Computed values

With HISS + transition-state theory with a kT/h prefactor, we obtain for the Si2N• dangling-bond center near the nitrided SiO₂/Si(001) interface (1.9 Å into the amorphous SiO2 from interface 2, total charge +1, reaction: N-H → bare N + H on a nearby anion) (remark: one path at one site in one model; a carrier stays in the bands, so the reacting atoms have another charge; not checked against measurements) a log10 of the zero-point-corrected forward rate per second (at 125 °C) of -28.2, a log10 of the zero-point-corrected forward rate per second (at 400 °C) of -11.2, a log10 of the zero-point-corrected reverse rate per second (at 125 °C) of 5.9 and a log10 of the zero-point-corrected reverse rate per second (at 400 °C) of 9.0.
With r2SCAN + transition-state theory with a kT/h prefactor, we obtain for a Ge dangling bond back-bonded to three Ge atoms near the GeO₂/Ge(001) interface (1.5 Å into the Ge from interface 2, total charge 0, reaction: Ge• + H2O → Ge-OH + H) (remark: one path at one site in one model; more than one step, with one saddle converged; not checked against measurements) a log10 of the zero-point-corrected forward rate per second (at 125 °C) of -4.2 and a log10 of the zero-point-corrected forward rate per second (at 400 °C) of 3.0.
Calculations on a C dangling bond (backed by three Si) near the interface of SiO2 on the polar faces of 4H-SiC (model 3) (0.7 Å into the 4H-SiC from interface 2, the C face, (000-1), of 4H-SiC against SiO2, total charge 0, reaction: C• + H2 → C-H + H) with r2SCAN + transition-state theory with a kT/h prefactor (remark: one path at one site in one model; the same calculation in HSE06 missed its lab check) yield a log10 of the zero-point-corrected forward rate per second (at 125 °C) of 10.6 and a log10 of the zero-point-corrected forward rate per second (at 400 °C) of 11.8.
With HSE06 + transition-state theory with a kT/h prefactor, we obtain for a Si dangling bond back-bonded to three Si atoms near the Al₂O₃/Si(001) interface (0.5 Å into the Si from interface 2, the lower (001) face of Si against Al2O3, total charge -1, reaction: Si-H + H in a bond of the channel → bare Si + H2) (remark: one path at one site in one model; the bonds that change differ from those named; this method missed its lab check) a log10 of the zero-point-corrected forward rate per second (at 125 °C) of 0.2, a log10 of the zero-point-corrected forward rate per second (at 400 °C) of 5.7, a log10 of the zero-point-corrected reverse rate per second (at 125 °C) of 0.9 and a log10 of the zero-point-corrected reverse rate per second (at 400 °C) of 6.1.
With RPBE + transition-state theory with a kT/h prefactor, we obtain for an intact Hf–O bond close to the HfO₂/GaAs(110) interface (1.8 Å into the amorphous HfO2 from interface 1, the upper (110) face of GaAs against HfO2, total charge 0, reaction: Hf-O + H2 → Hf-H + H-O) (remark: one path at one site in one model; the reactants have a lower arrangement; not checked against measurements) a log10 of the zero-point-corrected forward rate per second (at 125 °C) of 1.3 and a log10 of the zero-point-corrected forward rate per second (at 400 °C) of 6.3.
Calculations on a Si dangling bond (backed by three Si, a centre of the Pb family) near the interface of SiO₂ on Si₀.₇₅Ge₀.₂₅(110) pseudomorphic to Si (0.9 Å into the Si0.75Ge0.25 from interface 1, total charge 0, reaction: Si-H + H2O → Si-OH + H2) with HSE06 + transition-state theory with a kT/h prefactor (remark: one path at one site in one model; not checked against measurements) yield a log10 of the zero-point-corrected forward rate per second (at 125 °C) of -4.7, a log10 of the zero-point-corrected forward rate per second (at 400 °C) of 2.7, a log10 of the zero-point-corrected reverse rate per second (at 125 °C) of -10.8 and a log10 of the zero-point-corrected reverse rate per second (at 400 °C) of -0.9.
Calculations on a regular Ga-O bond near the interface of Al2O3 on Al0.25Ga0.75N(0001) (0.1 Å into the amorphous Al2O3 from interface 1, the Ga face, (0001), of Al0.25Ga0.75N against Al2O3, total charge 0, reaction: Ga-O + H2 → Ga-H + H-O) with HISS + transition-state theory with a kT/h prefactor (remark: one path at one site in one model; not checked against measurements) yield a log10 of the zero-point-corrected forward rate per second (at 125 °C) of 2.3, a log10 of the zero-point-corrected forward rate per second (at 400 °C) of 6.9, a log10 of the zero-point-corrected reverse rate per second (at 125 °C) of 7.1 and a log10 of the zero-point-corrected reverse rate per second (at 400 °C) of 9.7.
With HSE06 + transition-state theory with a kT/h prefactor, we obtain for O-vacancy defect near the interface between HfO₂ and Ge(001) (0.4 Å into the amorphous HfO2 from interface 1, the upper (001) face of Ge against HfO2, total charge 0, reaction: the O vacancy + H2 → 2 H on its cations) (remark: one path at one site in one model; the bonds that change differ from those named; not checked against measurements) a log10 of the zero-point-corrected forward rate per second (at 125 °C) of -5.4, a log10 of the zero-point-corrected forward rate per second (at 400 °C) of 2.3, a log10 of the zero-point-corrected reverse rate per second (at 125 °C) of -10.9 and a log10 of the zero-point-corrected reverse rate per second (at 400 °C) of -0.9.
Calculations on an O vacancy close to the SiO₂/Si₀.₂₅Ge₀.₇₅(001) interface, with unstrained Si₀.₂₅Ge₀.₇₅ (0.1 Å into the Si0.25Ge0.75 from interface 1, total charge 0, reaction: Si-Si + H2 → Si-H + H-Si) with HSE06 + transition-state theory with a kT/h prefactor (remark: one path at one site in one model; may include a change elsewhere in the stack; the reactants have a lower arrangement; not checked against measurements) yield a log10 of the zero-point-corrected forward rate per second (at 125 °C) of -14.8 and a log10 of the zero-point-corrected forward rate per second (at 400 °C) of -3.2.
Calculations on a single oxygen vacancy near the interface between (100)-oriented orthorhombic HfO₂ and the amorphous SiO₂ beneath it (1.9 Å into the amorphous SiO2 from interface 1, total charge 0, reaction: Si-Si + H2O → Si-OH + H-Si) with HISS + transition-state theory with a kT/h prefactor (remark: one path at one site in one model; the bonds that change differ from those named; not checked against measurements) yield a log10 of the zero-point-corrected forward rate per second (at 125 °C) of -15.3, a log10 of the zero-point-corrected forward rate per second (at 400 °C) of -3.5, a log10 of the zero-point-corrected reverse rate per second (at 125 °C) of -11.1 and a log10 of the zero-point-corrected reverse rate per second (at 400 °C) of -1.0.
Calculations on an O vacancy near the interface of HfO2/SiO2 on Si(001) (model 2) (2.6 Å into the amorphous SiO2 from interface 1, the upper (001) face of Si against SiO2, total charge 0, reaction: Si-Si + H2O → Si-OH + H-Si) with r2SCAN + transition-state theory with a kT/h prefactor (remark: one path at one site in one model; may include a change elsewhere in the stack; not checked against measurements) yield a log10 of the zero-point-corrected forward rate per second (at 125 °C) of 1.0, a log10 of the zero-point-corrected forward rate per second (at 400 °C) of 6.1, a log10 of the zero-point-corrected reverse rate per second (at 125 °C) of -31.7 and a log10 of the zero-point-corrected reverse rate per second (at 400 °C) of -13.2.
Calculations on silicon dangling bond backed by one germanium, one oxygen and one silicon atom near the interface of HfO₂/SiO₂ on Si₀.₇₅Ge₀.₂₅(001) strained to the silicon lattice (0.6 Å into the Si0.75Ge0.25 from interface 1, the upper (001) face of Si0.75Ge0.25 against SiO2, total charge -1, reaction: Si-H + H in a bond of the channel → bare Si + H2) with HSE06 + transition-state theory with a kT/h prefactor (remark: one path at one site in one model; the bonds that change differ from those named; only one step of a longer route, starting from an intermediate; this method missed its lab check) yield a log10 of the zero-point-corrected forward rate per second (at 125 °C) of -1.1, a log10 of the zero-point-corrected forward rate per second (at 400 °C) of 4.8, a log10 of the zero-point-corrected reverse rate per second (at 125 °C) of 3.7 and a log10 of the zero-point-corrected reverse rate per second (at 400 °C) of 7.7.